Calculated properties

| compound | space group | theory | calculated energy gap [eV] |
|---|---|---|---|
| Sb3Ga3N5As | P3m1 | hybrid DFT (HSE06) | 0.00 |